* ZnSiSb2 (I-42d), (101) face: r2SCAN+rVV10 specific surface energy 0.71 J m-2
* FeNi2B (Pnma): r2SCAN meta-GGA bulk modulus B 225 GPa